DFT results

* monoclinic ZrO₂ in P2₁/c, Ta-on-Zr substitution next to a Si-on-Zr substitution, charge 0, spin 1/2, about C1 symmetry, nucleus: O with 3 Zr at 2.08 to 2.14 Å, 2.79 Å from the atom with the most spin: r2SCAN on HSE06 geometries (remark: this charge is never the stable one) ¹⁷O quadrupole coupling constant 0.86 MHz, local spin population from Voronoi analysis 0.050 electrons
* MgO, missing O atom next to a Na-on-Mg substitution, charge 0, spin 1/2, about C4v symmetry, nucleus: O with 6 Mg at 2.09 to 2.14 Å, 3.67 Å from the atom with the most spin, mean of 4 alike: PBEsol on HSE06 geometries (remark: the sign means little, as η is near 1) ¹⁷O quadrupole coupling constant -0.57 MHz
* ordered Hf₀.₅Zr₀.₅O₂ in Pc, W-on-Hf substitution next to a La-on-Hf substitution, polar orthorhombic phase, Hf and Zr in alternate (001) planes, charge -2, spin 3/2, about C1 symmetry, nucleus: O with 2 Zr at 2.06 to 2.19 Å, 1 W at 2.16 Å and 1 La at 2.47 Å, 2.16 Å from the atom with the most spin: r2SCAN on HSE06 geometries ¹⁷O quadrupole coupling constant -1.38 MHz, local spin population from Voronoi analysis 0.082 electrons
* tetragonal SrTiO3 in I4/mcm, Tc on Ti's site, charge -1, spin 1, about C2h symmetry, nucleus: O with 2 Ti at 1.91 to 2.00 Å and 2 Sr at 2.65 to 2.71 Å, 4.42 Å from the atom with the most spin, mean of 4 alike: r2SCAN on HSE06 geometries (remark: some of the distortion may be the host's own) ¹⁷O quadrupole coupling constant -0.85 MHz, local spin population from Voronoi analysis 0.001 electrons
* bixbyite In₂O₃ in Ia3̄, N-on-O substitution next to a Mg-on-In substitution, charge +2, spin 1, on the In site with 6 O at a mean 2.19 Å, about C1 symmetry, nucleus: O with 4 In at 2.16 to 2.23 Å, 2.84 Å from the atom with the most spin: r2SCAN on HSE06 geometries ¹⁷O quadrupole coupling constant -1.04 MHz, local spin population from Voronoi analysis 0.034 electrons
* baddeleyite-type HfO₂, Ti-on-Hf substitution next to a Si-on-Hf substitution, charge -1, spin 1/2, about C1 symmetry, nucleus: O with 1 Ti at 2.07 Å and 3 Hf at 2.17 to 2.26 Å, 2.07 Å from the atom with the most spin: r2SCAN on HSE06 geometries (remark: the sign means little, as η is near 1) ¹⁷O quadrupole coupling constant 0.74 MHz
* sapphire (Al₂O₃), Zr-on-Al substitution next to a Ge-on-Al substitution, charge +1, spin 1/2, about C3 symmetry, nucleus: O with 2 Al at 1.82 to 1.83 Å and 1 Zr at 2.08 Å, 2.34 Å from the atom with the most spin, mean of 3 alike: PBEsol on HSE06 geometries (remark: this charge is never the stable one; the sign means little, as η is near 1) ¹⁷O quadrupole coupling constant -2.33 MHz
* tetragonal GeO₂, missing O atom next to an Al-on-Ge substitution, charge 0, spin 1/2, about C2v symmetry, nucleus: O with 3 Ge at 1.87 to 1.93 Å, 1.87 Å from the atom with the most spin: r2SCAN on HSE06 geometries (remark: this charge is never the stable one) ¹⁷O quadrupole coupling constant 8.88 MHz, local spin population from Voronoi analysis 0.109 electrons
* tetragonal HfSiO₄ in I4₁/amd, Ni-on-Hf substitution, charge 0, spin 1, about C1 symmetry, nucleus: O with 1 Si at 1.63 Å, 1 Hf at 2.06 Å and 1 Ni at 2.14 Å, 2.14 Å from the atom with the most spin: r2SCAN on HSE06 geometries (remark: the sign means little, as η is near 1) ¹⁷O quadrupole coupling constant 3.23 MHz
* ZnO, vanadium-on-Zn substitution, charge +1, spin 1, about C3v symmetry, nucleus: O with 4 Zn at 1.97 to 2.01 Å, 3.15 Å from the atom with the most spin: r2SCAN on HSE06 geometries ¹⁷O quadrupole coupling constant 0.16 MHz, local spin population from Voronoi analysis 0.000 electrons
* alpha-quartz SiO₂ in P3₂21, Zr-on-Si substitution next to a S-on-O substitution, charge -1, spin 1/2, about C1 symmetry, nucleus: O with 2 Si at 1.61 to 1.62 Å, 3.49 Å from the atom with the most spin: r2SCAN on HSE06 geometries ¹⁷O quadrupole coupling constant -5.26 MHz, local spin population from Voronoi analysis 0.026 electrons
* beta-Ga₂O₃, interstitial Ga next to a N-on-O substitution, charge +1, spin 1/2, on the O site with 3 Ga at a mean 1.87 Å, about Cs symmetry, nucleus: O with 4 Ga at 1.95 to 2.06 Å, 1.95 Å from the atom with the most spin, mean of 2 alike: r2SCAN on HSE06 geometries (remark: this charge is never the stable one) ¹⁷O quadrupole coupling constant -0.99 MHz, local spin population from Voronoi analysis 0.071 electrons
* Si2N2O in Cmc21, Al on Si's site next to B on Si's site, charge +1, spin 3/2, about C1 symmetry, nucleus: O with 2 Si at 1.60 to 1.64 Å, 4.62 Å from the atom with the most spin: r2SCAN on HSE06 geometries ¹⁷O quadrupole coupling constant -4.68 MHz, local spin population from Voronoi analysis 0.032 electrons
* C-type Y₂O₃, H interstitial defect next to a F-on-O substitution, charge -1, spin 1/2, about C1 symmetry, nucleus: O with 4 Y at 2.22 to 2.30 Å, 4.05 Å from the atom with the most spin: DD-PBE0 on HSE06 geometries (remark: the sign means little, as η is near 1) ¹⁷O quadrupole coupling constant 0.87 MHz
* rutile TiO₂, Cr-on-Ti substitution, charge 0, spin 1, about C2 symmetry, nucleus: O with 1 Cr at 1.76 Å and 2 Ti at 2.09 Å, 1.76 Å from the atom with the most spin: r2SCAN on HSE06 geometries ¹⁷O quadrupole coupling constant 2.46 MHz, local spin population from Voronoi analysis -0.085 electrons